Simulation summary

Task: estimate the DFT-r2SCAN result for La₃RuPt₂In₃ (#189).
Answer: shear modulus G 25 GPa and Young's modulus of elasticity 69 GPa

Q: What does r2SCAN+rVV10 give for NaMg₈Hg₂₂RuSe₃₂ (#35) (remark: the magnetic order is undecided)?
A: The net magnetization is 0.02 μ_B/atom.